DFT results

1. SnGe4Si [Imm2]: PET-OMat-S (machine-learned potential) volume 25.2 Å³/atom
2. PdPt3Si2 [C222]: LDA density of states within about 0.4 eV of the Fermi level 0.312 states/eV per atom
3. Rh2ThSi2(100) [I4/mmm], slab thickness = 6.1 Å: r²SCAN work function 4.11 eV
4. chalcopyrite copper gallium diselenide(110) [I-42d], slab thickness = 7.9 Å: MACE-MPA-0 (machine-learned potential) surface energy 0.36 J/m2
5. In4AlP3Sb2 [Cm], (010) surface, 4.3 Å film: PBEsol mean distance to the nearest neighbour 2.489 Å, distance between the film's outermost nuclei 3.354 Å, shortest distance between two atoms 2.297 Å
6. GeSb2Se4 [R3m]: rev-vdW-DF2 volume 26.0 Å³/atom
7. CuInSSe [R3m]: PBE lattice constant a 4.023 Å, lattice constant c 20.11 Å
8. C54-titanium disilicide(010), slab thickness = 10.2 Å: PBE (remark: doubtful: it includes the strain energy of another functional's geometry) surface energy 1.91 J/m2